Simulation summary

DFT-PBEsol predicts that PdNi₅ in P-6m2, no. 187 (remark: without LO-TO splitting) has a highest zone-center phonon of 297 cm-1. DFT-r2SCAN gives MgScCu₃Ag in R3m, no. 160 (remark: without LO-TO splitting) a highest zone-center phonon of 287 cm-1.